Computed values

Ti3Rh (Cmcm); PET-OMAD-S (machine-learned potential); volume: 15.1 Å3/atom
Ac4Se3SBr4 (I-42m); r2SCAN-L; calculated band gap Eg: 2.89 eV
KNaHgF6 (P312); r2SCAN+SOC; volume: 17.8 Å3/atom
Ta4GaGeC2 (P-6m2); PET-OMat-S (machine-learned potential); elastic stiffness coefficient c44: 137.2 GPa; Poisson's ratio (Hill): 0.273; polycrystalline longitudinal elastic wave velocity vl: 5.113 km s⁻¹; vt (polycrystal): 2.859 km s⁻¹; ΘD (elastic): 389.7 K
BaSeBr (Immm), -4.5% uniaxial strain along [010], other dimensions held; DFT-LDA; total energy per atom referenced to zero strain: 9.564 meV atom⁻¹; uniaxial stress (tension positive): -1.960 GPa
PtIr3 (Cmmm); HSE06 hybrid DFT (remark: doubtful: it includes the strain energy of another functional's geometry); formation energy from the elements: 0.10 eV per atom
Ni3IrCo4 (C222); PET-OMat-S (machine-learned potential); volume: 11.4 Å3/atom
LiZrRuAs (F-43m); PET-OMAD-S (machine-learned potential); polycrystalline longitudinal elastic wave velocity vl: 5.293 km s⁻¹; vt (polycrystal): 2.649 km s⁻¹; ΘD (elastic): 361.0 K
Rh3Ga2Al (P4/mmm); HSE06 hybrid DFT; compression modulus: 215 GPa
Mg7ZnSn4 (P-43m); SCAN; formation energy from the elements: -0.17 eV per atom
KRbLaYS4 (P2/m); HSE06 hybrid DFT; volume: 28.5 Å3/atom
Ti2WCu (P4/mmm); WC; DOS near EF (about ±0.2 eV): 0.967 states/eV per atom; average band velocity magnitude at EF: 3.296 10⁵ m/s
Al4PAs3 (R3m); rSCAN; calculated band gap Eg: 1.72 eV
IBr3 (P-1), at 2 GPa; r2SCAN+D3(BJ) (remark: without LO-TO splitting); highest-frequency Γ mode without LO–TO splitting: 231 cm⁻¹
Ba2PI (R3m); PET-OMAD-S (machine-learned potential); compression modulus: 24 GPa
In4P3As (P3m1), +2.4% uniaxial strain along [0001]; r2SCAN meta-GGA (remark: without LO-TO splitting); highest-frequency Γ mode without LO–TO splitting: 322 cm⁻¹
Al2GaPO7 (Cm); DFT (PBEsol); average electron effective mass: 0.42 m_e
LaNi2PO (Cmcm); AM05; calculated band gap Eg: 0.00 eV
Ba3HfZr2O9 (P-3m1); DFT (PBEsol) (remark: without LO-TO splitting); highest-frequency Γ mode without LO–TO splitting: 786 cm⁻¹
Ge2SiC (P-4m2); MS2; DOS near EF (about ±0.2 eV): 0.037 states/eV per atom
Na2SrSe2 (P-3m1); WC; volume: 27.5 Å3/atom
Rb2HfCl2I4 (C2/m); HSE06 hybrid DFT; formation energy from the elements: -1.65 eV per atom
TaTiC (P31m); PBEsol+DMFT; calculated band gap Eg: 0.00 eV
V6PtZn (Pm-3); r2SCAN meta-GGA; ρ_calc: 8.720 g/cm³; mean distance to the closest neighbouring atom: 2.446 angstrom; lattice parameter a: 4.759 angstrom; mean distance between the zinc site and the 12 closest atoms: 2.662 angstrom